Simulation summary

HSE06 run on ZnMg₂SeS₂ (Cmc2₁, orthorhombic), nitrogen-on-selenium substitution (N_Se) finished: trap level Et − Ev (3+/2+) = 0.13 eV, trap depth Ec − Et (3+/2+) = 3.68 eV, trap level Et − Ev (2+/+) = 0.29 eV, trap depth Ec − Et (2+/+) = 3.52 eV, trap level Et − Ev (+/0) = 0.37 eV, trap depth Ec − Et (+/0) = 3.44 eV
PBE0 run on bixbyite In₂O₃ (Ia3̄, cubic), magnesium-zirconium pair (Mg_In–Zr_In) finished: trap level Et − Ev (+/0) = 0.79 eV
HSE06 run on Na3Tm2InSe6 (C2/m), Mn on In's site (remark: 4f levels left out) finished: trap level Et − Ev (+/0) = 0.34 eV, trap depth Ec − Et (+/0) = 1.86 eV, trap level Et − Ev (0/-) = 0.67 eV, trap depth Ec − Et (0/-) = 1.54 eV
HSE06 run on Cd₃HgTe₄ (P4̄m2, tetragonal), fluorine-on-tellurium substitution (F_Te), 2g site at (0, 0.5, 0.13) (remark: further charges may be stable) finished: trap level Et − Ev (+/-) = 1.07 eV, trap depth Ec − Et (+/-) = 0.04 eV
HSE06 run on chalcopyrite Ga₂AsP, chromium-on-gallium substitution (Cr_Ga) finished: trap level Et − Ev (+/0) = 0.20 eV, trap depth Ec − Et (+/0) = 1.85 eV, trap level Et − Ev (0/-) = 0.88 eV, trap depth Ec − Et (0/-) = 1.18 eV, trap level Et − Ev (-/2-) = 1.85 eV, trap depth Ec − Et (-/2-) = 0.20 eV
HSE06 run on MgZn7O8 (P3m1), Al on Mg's site finished: trap level Et − Ev (+/0) = 2.77 eV, trap depth Ec − Et (+/0) = 0.04 eV
r2SCAN+rVV10 with HSE06 band edges run on Cs2TeI6 (Fm-3m), Nb on Te's site finished: trap level Et − Ev (+/0) = 0.80 eV, trap depth Ec − Et (+/0) = 0.97 eV
r2SCAN with HSE06 band edges run on RbHSO4 (Pc), O vacancy, site 2a at 0.5 0.19 0.08 (remark: further charges may be stable) finished: trap level Et − Ev (2+/+) = 0.95 eV, trap depth Ec − Et (2+/+) = 6.42 eV, trap level Et − Ev (+/0) = 1.59 eV, trap depth Ec − Et (+/0) = 5.78 eV
HSE06 run on ZnInGaO4 (Cmcm), interstitial H finished: trap level Et − Ev (+/0) = 2.72 eV, trap depth Ec − Et (+/0) = 0.02 eV
r2SCAN run on Si2N2O (Cmc21), Al on Si's site next to C on N's site (remark: the host may rearrange around Al_Si–C_N(+2)) finished: trap level Et − Ev (2+/0) = 0.15 eV
HSE06 run on CuAu-I AlInAs₂, arsenic vacancy (V_As) (remark: further charges may be stable) finished: trap level Et − Ev (+/-) = 1.17 eV, trap depth Ec − Et (+/-) = 0.35 eV
r2SCAN with HSE06 band edges run on Hg2Ge2AsP3 (C2), V on Ge's site finished: trap level Et − Ev (0/-) = 0.46 eV, trap depth Ec − Et (0/-) = 0.03 eV
DD-RSH-CAM run on K₂GeF₆ (P3̄m1, trigonal), aluminum-on-germanium substitution (Al_Ge) (remark: further charges may be stable) finished: trap level Et − Ev (0/-) = 5.09 eV, trap depth Ec − Et (0/-) = 8.39 eV
HSE06 run on zinc-blende GaP (F-43m), N on P's site next to N on P's site finished: trap level Et − Ev (0/-) = 2.12 eV, trap depth Ec − Et (0/-) = 0.12 eV
r2SCAN with HSE06 band edges run on Bi₂ErO₄Cl (P4/mmm, tetragonal), zirconium-on-erbium substitution (Zr_Er) (remark: 4f levels left out) finished: trap level Et − Ev (+/0) = 2.44 eV, trap depth Ec − Et (+/0) = 0.01 eV
r2SCAN+rVV10 with HSE06 band edges run on InBr₃ (R3̄, rhombohedral), zirconium-on-indium substitution (Zr_In) finished: trap level Et − Ev (+/0) = 2.96 eV, trap depth Ec − Et (+/0) = 0.84 eV, trap level Et − Ev (0/-) = 3.50 eV, trap depth Ec − Et (0/-) = 0.31 eV